First-principles data

Formula & Symmetry & Theory & Remark & Result & measured \\
\hline
CrFeNiO4 & P2_1, No. 4 & r²SCAN+U & - & calculated direct gap Eg^dir 2.04 eV & - \\
troilite (FeS) & P-62c & DFT (r2SCAN) & - & calculated direct gap Eg^dir 0.95 eV & band gap 0.1 eV (p-type) \\
NiNb2O6 & P1 & hybrid DFT (HSE06) & - & calculated direct gap Eg^dir 3.43 eV & NiNb2O6 (columbite-type orthorhombic, Pbcn): band gap 2.2 eV \\
MnH2Cl2 & C2/m, No. 12 & hybrid DFT (HSE06) & - & calculated direct gap Eg^dir 5.74 eV & - \\
Re2AgO8 & P-1, No. 2 & hybrid DFT (HSE06) & - & calculated direct gap Eg^dir 2.27 eV; calculated E_gap with SO coupling 2.08 eV & - \\
Cs2AuPS4 & Pbcm & hybrid DFT (HSE06) & - & calculated direct gap Eg^dir 3.03 eV; calculated E_gap with SO coupling 2.97 eV; calculated minimum direct band gap with spin-orbit coupling 2.97 eV & - \\
IrScCa2O6 & C2/m, No. 12 & hybrid DFT (HSE06) & - & calculated direct gap Eg^dir 0.92 eV & - \\
ErPSe4 & P-1, No. 2 & r²SCAN+rVV10 & 4f levels left out & calculated direct gap Eg^dir 1.50 eV & - \\